AlGaN2 in P-4m2, (100) surface, 7.9 Å film
functional: PBEsol
γ_surf: 2.18 J/m²